Within a mean-field microkinetic model on RPBE//rev-vdW-DF2 (worse than guessing on published processes), thermal ALD of Ni₂Al₃ on Al-terminated Ni₂Al₃(10-11) using Ni(allyl)Cp followed by Al(CH₃)₃ (doses: 10 Pa for 2 s then 100 Pa for 10 s, with 5 s purges) (remark: this model missed its lab check; growth from the precursor alone may be false; the model has no sink for the precursor's carbon, so any that stays limits growth; no growth of Ni2Al3; that may be false, as this functional puts deposition too far uphill) is found to have a net Al growth per cycle (100 °C) of 0.00 atoms/nm² and a net Ni growth per cycle (100 °C) of 0.00 atoms/nm².
thermal ALD of CuAl2 on Al/Cu-terminated θ-CuAl2(101) from Cu(P(CH3)3)(acac), then Al(CH3)3 (doses: 10 Pa for 2 s then 100 Pa for 10 s, with 5 s purges, acac: acetylacetonate) was studied in a mean-field microkinetic model on rev-vdW-DF2 (worse than guessing on published processes) (remark: this model missed its lab check; growth from the precursor alone may be false; the precursor already loosens a ligand as it lands; the model has no sink for the precursor's carbon, so any that stays limits growth; saturation is unsure, as dense layers rebuild the surface; no growth of CuAl2, with solid C favoured; that may be false, as this functional puts deposition too far uphill; the co-reactant alone keeps depositing its own metal), where its net Al growth per cycle (200 °C) equals 0.00 atoms/nm² and its net Cu growth per cycle (200 °C) equals 0.00 atoms/nm².
Within a mean-field microkinetic model on r²SCAN+rVV10//rev-vdW-DF2 (worse than guessing on published processes), thermal ALD of CuAl on Al/Cu-terminated η2-CuAl(001) (axes b < c < a) from [Cu(iPr-amd)]2, then Al(CH3)2Cl, then H2 (doses: 10 Pa for 2 s then 100 Pa for 10 s then 100 Pa for 10 s, with 5 s purges, iPr-amd: N,N'-diisopropylacetamidinate) (remark: this model missed its lab check; growth from the precursor alone may be false; the precursor already loosens a ligand as it lands; the model has no sink for the precursor's carbon, so any that stays limits growth; saturation is unsure, as dense layers rebuild the surface; no growth of CuAl, with solid C favoured; that may be false, as this functional puts deposition too far uphill) is found to have a net Al growth per cycle (200 °C) of 0.00 atoms/nm² and a net Cu growth per cycle (200 °C) of 0.00 atoms/nm².